Calculated properties

- Σ = 3 (111) symmetric tilt boundary about [1-10] in bcc tungsten decorated with interstitial oxygen, one O atom per 0.17 nm² of boundary, pulled along its normal at 0 K with the lateral lattice held, 30-site bicrystal 4.5 Å across at its narrowest with boundaries 14 Å apart, strain counted from the clean bicrystal's length, tension positive: r²SCAN (remark: not fully relaxed) σ<sub>n</sub> at ε = 8.25% 13.4 GPa
- amorphous oxide with a metal composition of In:Ga:Zn = 1:3:2, Zn atom (bonded to 4 O at 1.91 to 2.06 Å), defect-free, quenched sample 5: r2SCAN with semicore states (remark: such values missed their lab check; a learned potential made the glass; the sign means little, as η is near 1) ⁶⁷Zn quadrupolar coupling constant C_Q 12.6 MHz
- gaseous Ta(NtBu)(NH2), name: amido(tert-butylimido)tantalum: r2SCAN-D4//ωB97X-D3(BJ) (remark: not checked against measurements) first vertical ionization energy 6.20 eV, AIE 6.11 eV, vertical electron affinity EA_v 0.52 eV, adiabatic electron affinity (EA_a) 0.72 eV, vertical detachment energy (VDE) of the anion 1.13 eV
- zinc-blende SiGe, silicon-site rhodium (Rh<sub>Si</sub>), an ordered alloy, charge +1, atom: Rh with 4 Ge at 2.39 Å, part of the defect: r2SCAN ΔSCF (remark: such values missed their lab check, which had only other elements; the reference defect: metastable, as the same atoms form a lower defect; one k-point can split like atoms by about 0.3 eV) initial-state term of ΔE<sub>B</sub>(Rh 3d) (reference: Rh on the Si site, defect charge -1) 1.06 eV
- gas-phase reaction La(OMe)3 + NH3 → La(NH2)(OMe)2 + MeOH: transition-state theory on CCSD(T)//ωB97M-V (remark: not checked against measurements; the saddle lies below the separated products; the reactants first form a complex; the barrier from the reactants' complex may be much higher) log10 of the rate per molecule in s⁻¹ at a co-reactant partial pressure of 100 Pa and 200 °C -1.6, log10 of the rate per molecule in s⁻¹ at a co-reactant partial pressure of 100 Pa and 300 °C 0.1, log10 of the rate per molecule in s⁻¹ at a co-reactant partial pressure of 100 Pa and 400 °C 1.2
- Si-I, carbon–carbon defect pair (C<sub>Si</sub>–C<sub>i</sub>), charge -1, spin 1/2, about C2v symmetry, nucleus: Si with 4 Si at 2.34 to 2.36 Å, 5.49 Å from the atom with the most spin, mean of 4 alike: DD-PBE0 on HSE06 geometries Voronoi spin population of the atom 0.009 electrons
- monoclinic Ga<sub>2</sub>O<sub>3</sub>, interstitial calcium atom (Ca<sub>i</sub>), in the lowest form on its migration path: PBEsol (remark: a rival form or path lies close; not checked against measurements) relaxation volume for q = +2, E<sub>F</sub> at the VBM 17.9 Å^3, relaxation volume in charge state +2 with the Fermi level at the conduction band minimum 32.5 Å^3
- isolated neutral Fe–Cs diatomic system, lowest electronic state found, relative to the separate atoms: scalar-relativistic ωB97M-V (remark: not checked against measurements) interaction energy at a separation of 2.2 Å 1.040 eV, interaction energy at a separation of 2.4 Å 0.292 eV, interaction energy at a separation of 2.6 Å -0.122 eV
- CH3NCH2 adsorbed on Si-terminated MnP-type RhSi(011) (axes b < a < c): optB88-vdW//rev-vdW-DF2 (remark: the same calculation in rev-vdW-DF2 missed its lab check) adsorption energy ΔE<sub>ads</sub> (exothermic negative) -1.50 eV, ΔE<sub>f</sub> (vs. CH<sub>4</sub>(g), NH<sub>3</sub>(g), H<sub>2</sub>(g)) 1.55 eV
- wurtzite AlN (P6<sub>3</sub>mc), carbon–vacancy defect pair (C<sub>N</sub>–V<sub>N</sub>), in its lowest form at each charge: HSE06 (remark: not checked against measurements) E<sub>f</sub>(strained) − E<sub>f</sub>(unstrained) for q = +1 at E<sub>F</sub> = E<sub>VBM</sub>, hydrostatic ΔV/V<sub>0</sub> = -1.5% 118 meV, E<sub>f</sub>(strained) − E<sub>f</sub>(unstrained) for q = +1 at E<sub>F</sub> = E<sub>VBM</sub>, hydrostatic ΔV/V<sub>0</sub> = +1.5% -129 meV, strain-induced shift in formation energy under -2% in-plane biaxial strain on (001), q = +1, E<sub>F</sub> = E<sub>VBM</sub> 164 meV, strain-induced shift in formation energy under +2% in-plane biaxial strain on (001), q = +1, E<sub>F</sub> = E<sub>VBM</sub> -254 meV, change in defect formation energy at -1% strain under uniaxial stress along [100] for charge state +1, most favorable orientation, Fermi level at the VBM 20 meV, change in defect formation energy at +1% strain under uniaxial stress along [100] for charge state +1, most favorable orientation, Fermi level at the VBM -44 meV
- permingeatite (Cu<sub>3</sub>SbSe<sub>4</sub>), r2SCAN structure: HSE06 + Boltzmann transport with a constant relaxation time (remark: the same calculation in r2SCAN missed its lab check on Hall coefficients for a constant mean free path; its Fermi surface is small, so slight doping could change this greatly) ordinary low-field Hall coefficient R<sub>H</sub> for B ∥ a at 295 K (negative for electrons) -456 ×10⁻¹⁰ m³/C, low-field ordinary Hall coefficient R<sub>H</sub> at 295 K for B ∥ c -530 ×10⁻¹⁰ m³/C, orientationally averaged weak-field ordinary Hall coefficient at 295 K -481 ×10⁻¹⁰ m³/C
- reaction Ni(OH)<sub>2</sub>(g) + e⁻ → Ni(OH)⁺(g) + OH(g) + 2e⁻: B2GP-PLYP-D3(BJ)//ωB97X-D3(BJ) (remark: not checked against measurements) thermochemical threshold at 0 K 12.49 eV